r2SCAN+rVV10 run on OH-terminated α-cristobalite SiO2(101), 4.9 single SiOH/nm², reaction O-WF5* + N2H4 → O-WF4(NHNH2)* + HF (co-reactant's ligand exchange; following O-H* + WF6 → O-WF5* + HF; the grafted W is bonded to one O of the surface), cell cross-section 1.63 nm² parallel to the surface finished: length of the new W-N bond in the product = 2.06 Å, length of the new H-O bond in the product = 0.97 Å